{"formula": "Fe₄NiPd₃", "sg": "I4/mmm, No. 139", "case": "under biaxial strain of +0.8% in the (001) plane", "xc": "SevenNet-l3i5 (machine-learned potential)", "E_strained − E_unstrained [meV atom⁻¹]": 0.997, "avg. in-plane stress (+ = tension) [GPa]": 1.417}